Calculated properties

[ωB97M(2)//PBE0-D3(BJ)] gas-phase reaction Sn(NHMe)4 → SnH(NHMe)3 + HN=CH2 (remark: not checked against measurements): 298 K reaction enthalpy = 111.8 kJ/mol
[ωB97M(2)//PBE0-D3(BJ)] gas-phase reaction WCl4 + SiH4 → WHCl3 + SiH3Cl (remark: not checked against measurements): 298 K reaction enthalpy = 22.1 kJ/mol